DFT results

A surface N atom (bonded to 2 H and Al, and to Si of the adsorbate; 0.1 Å above the adsorbate-free surface's top heavy atom) beside the adsorbed product of the step N-H* + SiCl4 → N-SiCl3* + HCl on AlN(10-10) slab with each top Al terminated by a single NH2 and each top N by a single H (adsorbed at an areal density of 1.08/nm²) was studied in r²SCAN ΔSCF on r²SCAN+rVV10 geometries (remark: its lab check passed, but had no case like this; the product may have lower forms), where its N 1s binding energy (referenced to the vacuum level of the adsorbate-free surface, calibrated to one measured line) equals 402.97 eV, its XPS chemical shift of N 1s from the substrate component equals 2.10 eV, its initial-state contribution to the N 1s core-level shift relative to the substrate peak equals 1.17 eV and its final-state (screening) contribution to the N 1s binding energy shift from the substrate line equals 0.93 eV.
An N atom (in C6H18N3Sn; bonded to 2 C and Sn) of reacted Sn(NMe2)4 (split into C6H18N3Sn (on Ni and Si) and C2H6N (on Si)) on pristine NiSi(010) in the Pnma setting with b as the smallest lattice parameter (adsorbed at an areal density of 0.44/nm²) was studied in RPBE ΔSCF on r²SCAN+rVV10 geometries (remark: its lab check passed, but had no case like this; the thin slab distorts; the surface is metastable, as it has a lower form; other products may be lower; a charge-transfer final state, so the main line may lie higher), where its N 1s binding energy (referenced to the Fermi level, calibrated to one measured line) equals 397.99 eV.
Within r²SCAN ΔSCF on r²SCAN+rVV10 geometries, an N atom (in a molecule with no bond to the surface; bonded to 2 C and Si; accepting an H bond from N) of intact adsorbed SiMe3(NMe2) on a-Si3N4 with 4.3 NH2 sites and 4.3 NH sites per nm² of surface (adsorbed at an areal density of 0.86/nm²) (remark: its lab check passed, but had no case like this; one small patch, and a learned potential made the glass; the surface is metastable, as it has a lower form) is found to have a N 1s binding energy (referenced to the vacuum level of the adsorbate-free surface, calibrated to one measured line) of 403.18 eV, a XPS chemical shift of N 1s from the substrate component of 2.16 eV, an initial-state contribution to the N 1s core-level shift relative to the substrate peak of 1.47 eV and a final-state (screening) contribution to the N 1s binding energy shift from the substrate line of 0.69 eV.
An N atom (in C8H25N4Sn; bonded to 2 C and Sn; one of 2 alike) of reacted Sn(NMe2)4 (turned into C8H25N4Sn (with H from the slab, on Hf and N)) on aminated monoclinic HfO2(001) slab with 3.8 NH2 and 3.8 OH per nm², both in bridge sites (adsorbed at an areal density of 0.95/nm²) was studied in r²SCAN ΔSCF on r²SCAN+rVV10 geometries (remark: its lab check passed, but had no case like this; the surface is metastable, as it has a lower form; other products may be lower), where its N 1s binding energy (referenced to the vacuum level of the adsorbate-free surface, calibrated to one measured line) equals 402.06 eV.
Within HSE06 ΔSCF on r²SCAN+rVV10 geometries, a surface N atom (bonded to 3 H and Ga; donating an H bond to N, donating an H bond to O; 0.1 Å above the adsorbate-free surface's top heavy atom) beside reacted acetylacetone (enol) (split into C5H7O2 (with no bond to the surface) and H (on N)) on GaN(10-10) slab with each top Ga terminated by a single NH2 and each top N by a single H (adsorbed at an areal density of 1.01/nm²) (remark: its lab check passed, but had no case like this; other products may be lower) is found to have a N 1s binding energy (referenced to the vacuum level of the adsorbate-free surface, calibrated to one measured line) of 404.20 eV and a XPS chemical shift of N 1s from the substrate component of 3.01 eV.
An N atom (bonded to 2 C and Ta, and to Ti of the surface; one of 2 alike) of intact adsorbed Ta(NtBu)(NEt2)3 on bare TiSi2 (001) substrate (C54 phase) (adsorbed at an areal density of 0.64/nm²) was studied in r²SCAN ΔSCF on r²SCAN+rVV10 geometries (remark: its lab check passed, but had no case like this; the thin slab distorts; the surface is metastable, as it has a lower form; partly dissociated, with a bond stretched by over 18%; at best metastable, as a reacted form is lower; a bond of the surface opens), where its N 1s binding energy (referenced to the Fermi level, calibrated to one measured line) equals 398.15 eV.
An N atom (in a molecule with no bond to the surface; bonded to 2 H and N; accepting an H bond from O; one of 2 alike) of intact adsorbed N2H4 on Si(100)-(2×1), with one OH and one H on each dimer, and every OH on the same side of the row (coverage 0.85 per nm²) was studied in PBEsol ΔSCF on r²SCAN+rVV10 geometries (remark: the surface is metastable, as it has a lower form), where its N 1s binding energy (referenced to the vacuum level of the adsorbate-free surface, calibrated to one measured line) equals 405.57 eV.
An N atom (in a molecule with no bond to the surface; bonded to 3 C; accepting an H bond from O; one of 2 alike) of intact adsorbed tetramethylethylenediamine on silanol-terminated SiO2 (α-cristobalite, (101) face) with 4.9 single ≡Si–OH sites per nm² (adsorbed at an areal density of 0.61/nm²) was studied in HSE06 ΔSCF on r²SCAN+rVV10 geometries (remark: its lab check passed, but had no case like this), where its N 1s binding energy (referenced to the vacuum level of the adsorbate-free surface, calibrated to one measured line) equals 405.87 eV.
An N atom (in C4H12HfN2; bonded to 2 C and Hf) of the adsorbed product of the step Hf(NMe2)3* → Hf(NMe2)2* + NMe2* (earlier: Hf(NMe2)4 dissociates at its bond to NMe2) on pristine TiN (100) facet (adsorbed at an areal density of 0.86/nm²) was studied in r²SCAN ΔSCF on r²SCAN+rVV10 geometries (remark: its lab check passed, but had no case like this; the program warned about the relaxation's electronic state; the product may have lower forms; the hole is probably overscreened in this small cell), where its N 1s binding energy (referenced to the Fermi level, calibrated to one measured line) equals 398.48 eV, its XPS chemical shift of N 1s from the substrate component equals 1.27 eV and its final-state (screening) contribution to the N 1s binding energy shift from the substrate line equals 1.38 eV.
An N atom (in C16H41HfN4; bonded to 2 C and Hf; one of 3 alike) of reacted Hf(NEt2)4 (turned into C16H41HfN4 (with H from the slab, on O)) on a-Al2O3 with OH coverage of 7.2 nm⁻² (adsorbed at an areal density of 0.45/nm²) was studied in HSE06 ΔSCF on r²SCAN+rVV10 geometries (remark: its lab check passed, but had no case like this; one small patch, and a learned potential made the glass; the surface is metastable, as it has a lower form; other products may be lower), where its N 1s binding energy (referenced to the vacuum level of the adsorbate-free surface, calibrated to one measured line) equals 402.29 eV.
Within PBEsol ΔSCF on r²SCAN+rVV10 geometries, an N atom (in C16H41HfN4; bonded to H, 2 C and Hf; donating an H bond to O) of reacted Hf(NEt2)4 (turned into C16H41HfN4 (with H from the slab, on O)) on hydroxyl-covered monoclinic ZrO2(-111) with a bridging OH density of 4.5 × 10¹⁴ cm⁻² (adsorbed at an areal density of 0.56/nm²) (remark: its lab check passed, but had no case like this; other products may be lower) is found to have a N 1s binding energy (referenced to the vacuum level of the adsorbate-free surface, calibrated to one measured line) of 404.07 eV.
An added N atom (bonded to 3 Ti at 2.01 to 2.34 Å, 2 Al at 2.07 to 2.09 Å and 1 Hf at 2.34 Å; 0.3 Å outside the electrode's outer plane) at interstitial N (0.3 Å outside the electrode's outer plane) in a stack of amorphous HfO2 between Ti3AlC(001) electrodes was studied in LAK ΔSCF on r²SCAN geometries (remark: atoms' shifts narrowly missed their lab check; one small model of the interface; the stack's own moments are left out; the oxide's binding energies are probably too high), where its N 1s BE (vs. EF, calibrated to one measured line) equals 397.04 eV.
Within r²SCAN ΔSCF on r²SCAN+rVV10 geometries, an N atom (bonded to 2 C and Hf, and to In of the surface) of intact adsorbed HfCp(NMe2)3 on pristine InP (110) facet (adsorbed at an areal density of 0.68/nm²) (remark: its lab check passed, but had no case like this) is found to have a N 1s binding energy (referenced to the vacuum level of the adsorbate-free surface, calibrated to one measured line) of 403.30 eV.
An N atom (bonded to 2 C and Hf, and to Cu of the surface; one of 2 alike) of intact adsorbed Hf(NEtMe)4 on clean (111) surface of copper (adsorbed at an areal density of 0.67/nm²) was studied in RPBE ΔSCF on r²SCAN+rVV10 geometries (remark: its lab check passed, but had no case like this), where its N 1s binding energy (referenced to the Fermi level, calibrated to one measured line) equals 398.16 eV.
Within PBEsol ΔSCF on HSE06 geometries, an added N atom (bonded to 2 Al at 1.86 to 1.91 Å, 1 Ga at 1.95 Å and 1 Zn at 1.99 Å; 1.3 Å into the amorphous Al2O3 from the interface) at an O vacancy with 2 N in place of 2 O beside it (charge +2; 1.2 Å into the amorphous Al2O3 from the interface) in a stack of amorphous Al2O3 on an amorphous InGaZn4O7 substrate (remark: atoms' shifts narrowly missed their lab check; one small model of the interface; includes a wider rearrangement of the stack) is found to have a core-level N 1s binding energy (on a scale that puts the mean O 1s line of the amorphous Al2O3 at 531 eV, calibrated to one measured line of each element) of 397.36 eV.
Within HSE06 ΔSCF on r²SCAN+rVV10 geometries, an N atom (bonded to 2 C and Si; one of 2 alike) of intact adsorbed SiH(NMe2)3 on pristine GaAs (110) facet (adsorbed at an areal density of 0.74/nm²) (remark: its lab check passed, but had no case like this) is found to have a N 1s binding energy (referenced to the vacuum level of the adsorbate-free surface, calibrated to one measured line) of 404.00 eV.